Simulation summary

PBE0-D3(BJ)//ωB97X-D3(BJ) gives the gas-phase protolysis Ti(N(CH3)2)2Cl2 + N2H4 → Ti(N(CH3)2)2(NH2NH)Cl + HCl (remark: the same calculation in ωB97M-V missed its lab check on transition metals' reaction enthalpies) a reaction enthalpy at 298 K of 58.8 kJ/mol. CCSD(T)//ωB97X-D3(BJ) gives the gas-phase ligand exchange Ni(CH2CHCH2)Cp + Al(C2H5)3 → Ni(C2H5)Cp + Al(CH2CHCH2)(C2H5)2 (remark: not checked against measurements; a large T1 diagnostic) a reaction enthalpy at 298 K of 93.6 kJ/mol. CCSD(T)//ωB97X-D3(BJ) predicts that the ligand-exchange pathway from SiH(OCH3)3 + SiH4 to SiH2(OCH3)2 + SiH3OCH3 in the gas phase (remark: not checked against measurements) has a reaction enthalpy at 298 K of 36.5 kJ/mol. r2SCAN-D4//ωB97X-D3(BJ) gives the ligand-exchange pathway from Zr(C2H5)F3 + Zn(C2H5)2 to Zr(C2H5)2F2 + Zn(C2H5)F in the gas phase (remark: not checked against measurements) a reaction enthalpy at 298 K of 113.6 kJ/mol. PBE0-D3(BJ)//ωB97X-D3(BJ) gives the gas-phase ligand exchange CoCl2 + Al(N(CH3)2)3 → Co(N(CH3)2)Cl + Al(N(CH3)2)2Cl (remark: not checked against measurements) a reaction enthalpy at 298 K of -9.1 kJ/mol. CCSD(T)//ωB97X-D3(BJ) predicts that the gas-phase ligand exchange RhCl3 + In(CH3)3 → Rh(CH3)Cl2 + In(CH3)2Cl (remark: not checked against measurements; a ground state's spin is unsure; a large T1 diagnostic) has a reaction enthalpy at 298 K of -154.9 kJ/mol. CCSD(T)//ωB97X-D3(BJ) predicts that the protolytic elimination of HBr from TiBr2Cl2 + HCl to form TiBrCl3 in the gas phase (remark: the same calculation in ωB97M-V missed its lab check on transition metals' reaction enthalpies) has a reaction enthalpy at 298 K of 3.5 kJ/mol. r2SCAN-D4//ωB97X-D3(BJ) predicts that the gas-phase protolysis MoHCp2I + HI → MoCp2I2 + H2 (remark: the same calculation in ωB97M-V missed its lab check on transition metals' reaction enthalpies) has a reaction enthalpy at 298 K of -49.3 kJ/mol. ωB97M-V//ωB97X-D3(BJ) gives the protolytic elimination of HCl from Nb(CH3)3Cl2 + N2H4 to form Nb(NH2NH)(CH3)3Cl in the gas phase (remark: this method missed its lab check on transition metals' reaction enthalpies) a reaction enthalpy at 298 K of 6.9 kJ/mol, a Gibbs energy of reaction at 100 °C and 1 bar of 18.2 kJ/mol, a Gibbs energy of reaction at 200 °C and 1 bar of 20.2 kJ/mol, a Gibbs energy of reaction at 300 °C and 1 bar of 21.7 kJ/mol and a Gibbs energy of reaction at 400 °C and 1 bar of 23.0 kJ/mol. PW6B95-D3(BJ)//ωB97X-D3(BJ) gives the homogeneous gas reaction RuOF4 + GeH3 → RuOF3 + GeH3F (abstraction route) (remark: the same calculation in ωB97M-V missed its lab check on transition metals' reaction enthalpies) a reaction enthalpy at 298 K of -251.8 kJ/mol. ωB97M-V//ωB97X-D3(BJ) predicts that the ligand-exchange pathway from NbH3F2 + BH3 to NbH4F + BH2F in the gas phase (remark: not checked against measurements) has a reaction enthalpy at 298 K of 79.3 kJ/mol, a Gibbs energy of reaction at 100 °C and 1 bar of 70.1 kJ/mol, a Gibbs energy of reaction at 200 °C and 1 bar of 67.6 kJ/mol, a Gibbs energy of reaction at 300 °C and 1 bar of 65.2 kJ/mol and a Gibbs energy of reaction at 400 °C and 1 bar of 62.8 kJ/mol. ωB97M-V//ωB97X-D3(BJ) predicts that the ligand-exchange pathway from TaH3Cl2 + BH3 to TaH4Cl + BH2Cl in the gas phase (remark: not checked against measurements) has a reaction enthalpy at 298 K of 104.0 kJ/mol, a Gibbs energy of reaction at 100 °C and 1 bar of 96.4 kJ/mol, a Gibbs energy of reaction at 200 °C and 1 bar of 94.3 kJ/mol, a Gibbs energy of reaction at 300 °C and 1 bar of 92.1 kJ/mol and a Gibbs energy of reaction at 400 °C and 1 bar of 89.8 kJ/mol.